| Compound | Space group | Case | Theory | Result |
|---|---|---|---|---|
| ScAlN$_{2}$(110) surface | P4/mmm | 12.8 Å slab | DFT (LDA) | electron affinity 2.76 eV |
| ZrTa$_{2}$C$_{3}$ | Pmmn | $\mathrm{V_{Ta}}$ (q = 0) (site 1 of 2), 24-atom supercell | DFT (r2SCAN) | near-Fermi-level density of states (DOS, window half-width ≈ 0.4 eV) 0.234 states/eV per atom |
| MoReS$_{4}$ | Pmmn | - | PBE+D3(BJ) | near-Fermi-level density of states (DOS, window half-width ≈ 0.4 eV) 0.409 states/eV per atom; isotropic shear modulus μ (Hill approximation) 41.68 GPa; modulus of elasticity (Hill average) 100.1 GPa |
| HfSnS$_{2}$SeTe | - | isolated sheet | PET-OMAD-S (machine-learned potential) | formation enthalpy -0.78 eV/atom |